Computed values

PBEsol on r2SCAN+rVV10 geometries predicts that a perovskite cell of 8 CaTiO3 units with co-substitution of 1 Ca by La and 1 Ti by Sc (single stress-free SQS cell, P1, axes apc ≤ bpc ≤ cpc) (remark: this method missed its lab check) has an optical dielectric constant along the a axis of 5.97, a high-frequency dielectric constant along b of 5.96 and a high-frequency relative permittivity parallel to the c axis of 5.92.
DFT (LDA) gives K-site-substituted KTaO3 in the perovskite structure (1 Na per 8 f.u.) (stress-free, space group Pm-3m, pseudocubic axes a ≤ b ≤ c) (remark: the same calculation in PBEsol on the r2SCAN+rVV10 structure missed its lab check) an optical dielectric constant along the a axis of 5.44, a high-frequency dielectric constant along b of 5.44 and a high-frequency relative permittivity parallel to the c axis of 5.44.
DFT-PBEsol predicts that perovskite CaTiO3 with 2 Na for Ca and 2 Ta for Ti in 8 formula units (one quasi-random cell, stress-free, space group P1, pseudocubic axes a ≤ b ≤ c) (remark: the same calculation in PBEsol on the r2SCAN+rVV10 structure missed its lab check) has an optical dielectric constant along the a axis of 5.86, a high-frequency dielectric constant along b of 5.83 and a high-frequency relative permittivity parallel to the c axis of 5.62.
DFT-PBEsol predicts that perovskite SrZrO3 with 1 Ge for Zr in 8 formula units (stress-free, space group P-1, pseudocubic axes a ≤ b ≤ c) (remark: the same calculation in PBEsol on the r2SCAN+rVV10 structure missed its lab check) has an optical dielectric constant along the a axis of 4.64, a high-frequency dielectric constant along b of 4.65 and a high-frequency relative permittivity parallel to the c axis of 4.66.